formula; space group; case; method; DOS within ~0.4 eV of EF [states/eV per atom]
PdAuSn4; P4/mmm, tetragonal; -; AM05; 0.436
ScZrN; P3m1, trigonal; point defect O_N, sublattice concentration 1/9; PBEsol; 0.779